Computed values

amorphous organosilicate dielectric (SiCOH) with a CH2 bridge fraction of 0.25 (model composition Si32C16O48H32), one CO molecule | rev-vdW-DF2 on r2SCAN+rVV10 geometries (remark: not checked against measurements; the glass is a bond-switching model) | solution energy at the lowest site (from the free gas, negative if bound, median over 5 cells): -0.29 eV
organosilicate glass (SiCOH) with two methyl groups to three Si (modelled as Si27C18O45H54), one CH4 molecule | r2SCAN on r2SCAN+rVV10 geometries (remark: not checked against measurements; the glass is a bond-switching model) | solution energy at the lowest site (from the free gas, negative if bound, median over 5 cells): -0.02 eV
low-density SiO2 glass, one HCl molecule | r2SCAN on r2SCAN+rVV10 geometries (remark: not checked against measurements; the glass is a bond-switching model) | solution energy at the lowest site (from the free gas, negative if bound, median over 5 cells): -0.21 eV
Si30C10O55H30 model of organosilicate glass (SiCOH) with a methyl-to-silicon ratio of 1:3, one Cl2 molecule | r2SCAN on r2SCAN+rVV10 geometries (remark: not checked against measurements; the glass is a bond-switching model) | solution energy at the lowest site (from the free gas, negative if bound, median over 5 cells): -0.17 eV
amorphous silicon oxyfluoride (SiOF) whose F atomic fraction is 7% (represented by Si36F8O68), one Ne atom | r2SCAN on r2SCAN+rVV10 geometries (remark: not checked against measurements; the glass is a bond-switching model) | solution energy at the lowest site (from the free gas, negative if bound, median over 5 cells): -0.06 eV
BPSG dielectric containing three boron and two phosphorus atoms per 14 silicon atoms (represented by Si28B6P4O75), one H2 molecule | rev-vdW-DF2 on r2SCAN+rVV10 geometries (remark: not checked against measurements; the glass is a bond-switching model) | solution energy at the lowest site (from the free gas, negative if bound, median over 5 cells): -0.14 eV
H-free a-SiO_xC_y with 9 at.% C (cell composition Si42C10O64), one N2 molecule | r2SCAN on r2SCAN+rVV10 geometries (remark: not checked against measurements; the glass is a bond-switching model; for the intact gas, which may also react with the glass) | solution energy at the lowest site (from the free gas, negative if bound, median over 5 cells): -0.09 eV
amorphous ZrO2, one N2 molecule | rev-vdW-DF2 on r2SCAN+rVV10 geometries (remark: not checked against measurements; a learned potential made the glass; for the intact gas, which may also react with the glass) | solution energy at the lowest site (from the free gas, negative if bound, median over 5 cells): 1.17 eV
amorphous silicon nitride with 20 at.% incorporated H (SiN:H, simulated as Si44N62H26), one He atom | rev-vdW-DF2 on r2SCAN+rVV10 geometries (remark: not checked against measurements; the glass is a bond-switching model) | solution energy at the lowest site (from the free gas, negative if bound, median over 5 cells): 0.02 eV
Si40C44H60 model of a-SiC:H at 42 at% H, one HCl molecule | PBE0-D3(BJ) on r2SCAN+rVV10 geometries (remark: not checked against measurements; the glass is a bond-switching model; for the intact gas, which may also react with the glass) | solution energy at the lowest site (from the free gas, negative if bound, median over 5 cells): -0.25 eV
a-C:H (36 at.% H, C96H54), one Ne atom | r2SCAN+rVV10 (remark: not checked against measurements; the glass is a bond-switching model) | solution energy at the lowest site (from the free gas, negative if bound, median over 5 cells): -0.14 eV | solution energy at the lowest site with zero-point energy (from the free gas, negative if bound, median over 5 cells): -0.13 eV
Si36N22C28H54 model of a-SiCN:H at 39 at% H, one HCl molecule | r2SCAN on r2SCAN+rVV10 geometries (remark: not checked against measurements; the glass is a bond-switching model; for the intact gas, which may also react with the glass) | solution energy at the lowest site (from the free gas, negative if bound, median over 5 cells): -0.23 eV